First-principles data

[MACE-MPA-0 (machine-learned potential)] CuAu-ordered Ga0.5In0.5P: mean atomic volume = 23.8 Å^3/atom
[PBEsol] LiCd (space group P4/mmm), at the lattice parameters of LiZn: average distance from each atom to its closest neighbor = 2.625 Å, Cd-site bond length averaged over the 8 nearest neighbours = 2.625 Å
[WC] Ag2CoSn (space group Pm), treated as non-magnetic: theoretical VBM–CBM gap = 0.00 eV
[PBE] YbPbTe2 (space group R-3m) (remark: 4f levels left out): theoretical smallest direct gap = 1.390 eV
[PBEsol] MnBi2S4, isolated sheet: average distance from each atom to its closest neighbor = 2.650 Å, vertical distance between the top and bottom atoms = 9.518 Å, lattice parameter a = 3.881 Å, S-site bond length averaged over the 3 nearest neighbours = 2.643 Å
[GFN1-xTB (tight binding)] ordered Sn0.0625Ge0.0625Si0.875 (space group P-4m2): mean atomic volume = 22.6 Å^3/atom
[revPBE+D3(BJ)] Sn3GeSi2N8 (space group Pm), (100) in-plane biaxial strain of +1% (remark: doubtful): harmonic average of the effective mass of holes over crystal directions = 2.132 m₀
[MACE-MPA-0 (machine-learned potential)] CdMnO2 (space group R3m) (remark: not the ground state): elastic constant C44 = 10.26 GPa, Hill-averaged Poisson ratio = 0.410, longitudinal sound velocity v_l (polycrystalline) = 4.646 km/s, isotropic aggregate V_S = 1.818 km/s, Debye characteristic temperature from elastic data = 245.7 K
[LDA] K6ZnS4 (space group P63mc), -1.5% uniaxial strain along [11-20]: m_e* = 0.33 m₀
[SevenNet-0+D3(BJ) (machine-learned potential)] plumbous oxide (PbO), isolated sheet, +0.5% uniaxial strain along the shortest lattice vector: elastic strain energy = 0.099 meV atom⁻¹, uniaxial membrane stress (negative in compression) = 0.189 N/m
[SevenNet-l3i5 (machine-learned potential)] ordered Hf0.8Zr0.2O2 (space group C2/m): lowest ω_opt(Γ) (< 0 if imaginary) = 80.70 cm-1
[LDA] NiPtF6 (space group R-3), (0001) in-plane biaxial strain of +0.75% (remark: doubtful): harmonic average of the effective mass of holes over crystal directions = 4.638 m₀
[LDA] Hf3VS8 (space group P-3m1), (0001) in-plane biaxial strain of +1%: largest local magnetic moment (spin contribution) = 1.166 μB
[optB88-vdW] ZnSnSb2 (space group I-42d), at 1 GPa: lowest ω_opt(Γ) (< 0 if imaginary) = 45.36 cm-1
[PBEsol] NaCu3O2 (space group R-3m) (remark: doubtful): Na-site bond length averaged over the 2 nearest neighbours = 2.200 Å
[PBE] TiTa (space group Cmmm), [100] axis strained by +2.4%, remaining dimensions unchanged: average distance from each atom to its closest neighbor = 2.864 Å, shortest Ta–neighbor distance in the first coordination shell = 2.864 Å, longest Ta–X distance (X = first-shell neighbor) = 2.865 Å
[r2SCAN] copper dichloride (CuCl2) (space group P4/mmm) (remark: doubtful): N(E) within ~0.2 eV of E_F = 0.516 states/eV per atom
[PBE+SOC] CdZnTe2 (space group P3m1), +1.5% biaxial strain in the (0001) plane: theoretical VBM–CBM gap = 0.54 eV
[GFN1-xTB (tight binding)] Si15C (space group Amm2): lowest ω_opt(Γ) (< 0 if imaginary) = 73.55 cm-1
[r2SCAN] BaCaTi2O6 (space group Fm-3m), -0.75% biaxial strain in the (111) plane: lattice parameter a = 7.829 Å, mass density = 5.109 g/cm³, average distance from each atom to its closest neighbor = 2.117 Å, shortest O–neighbor distance in the first coordination shell = 1.957 Å, longest O–X distance (X = first-shell neighbor) = 1.958 Å, ε_⊥ (normal to the (111) plane) = 0.462 %
[SevenNet-l3i5 (machine-learned potential)] Ga2AlAsSb2 (space group P3m1): Hill shear modulus = 20.08 GPa, VRH-averaged elastic modulus E = 52.00 GPa, elastic constant C11 = 68.20 GPa, elastic constant C12 = 27.25 GPa, elastic constant C13 = 27.22 GPa, elastic constant C33 = 81.43 GPa
[r2SCAN+rVV10] ordered Sn0.5Ge0.25Si0.25 (space group P-4m2), (001) in-plane biaxial strain of -1.5%: elastic strain energy = 4.252 meV atom⁻¹, direction-averaged in-plane stress σ_ip (positive for tension) = -1.661 GPa
[SevenNet-l3i5 (machine-learned potential)] InGaAl2Se6 (space group R3): elastic constant C44 = 7.88 GPa, Hill-averaged Poisson ratio = 0.410, longitudinal sound velocity v_l (polycrystalline) = 3.692 km/s, isotropic aggregate V_S = 1.440 km/s, Debye characteristic temperature from elastic data = 171.1 K
[PET-OMAD-S (machine-learned potential)] ordered Mg0.2Zn0.8O (space group R3m), (0001) in-plane biaxial strain of -2.25%: mean atomic volume = 11.5 Å^3/atom